Simulation summary

Sc3Al2GaN6 in C2/m
functional: RPBE
remark: doubtful: it includes the strain energy of another functional's geometry
energy of mixing from ScAlN2 and ScGaN2 in the P4/mmm structure: -0.005 meV/atom